Computed values

Crystal	Symmetry	Functional	Result
Zn3AgLa2Ge4	#115	DFT-r2SCAN	average imaginary part of the interband relative permittivity (800–2500 nm) 30
Al4Zn4La3	#71	DFT-r2SCAN	mean La Bader volume 24.1 Å^3; mean Zn Bader volume 24.9 Å^3; mean Al Bader volume 18.4 Å^3
SnCuHf4C2	#187	DFT-r2SCAN	density 11.7 g/cm3
GeNb3Te6	#62	r2SCAN+rVV10	magnetic moment per atom 0.00 Bohr magnetons per atom
SnYbLa2O6	#148	r2SCAN shifted to the HSE06 gap	ordinary refractive index at 589 nm 3.36; RI at 589 nm (along c) 2.98
Zn3AgLa4	#123	DFT-r2SCAN	calculated bandgap 0.00 eV
Ca5As4	#64	r2SCAN+rVV10	electron effective mass along the c axis 0.50 m_e; electron effective mass along the b axis 0.66 m_e; me*[100] 11 m_e
Ru5Sc2B2As	#127	DFT-r2SCAN	unscreened Drude plasma energy 3.76 eV; minimum Drude plasma frequency over polarization directions 2.60 eV; energy of the lowest-lying plasmon 22.37 eV; solar absorptance of an opaque sample 48 %; visible light transmittance of a 10 nm film 26 %; hyperbolic window width 0.00 eV
Ba2GaRuO6	Fm-3m	DFT-r2SCAN	calculated minimum vertical gap between the valence and conduction bands 1.14 eV
VPbRbO4	#11	DFT-r2SCAN	m* of holes at 3° from the a-axis 1.3 m_e; mh* (∥ b) 3.5 m_e; hole effective mass at 3° from the c* axis 16 m_e
IrCoTaMg	#216	DFT-r2SCAN	mean atomic volume 14.7 Å³ per atom
NiBaSb	#198	r2SCAN+rVV10	density of states at the Fermi energy 0.47 per eV per atom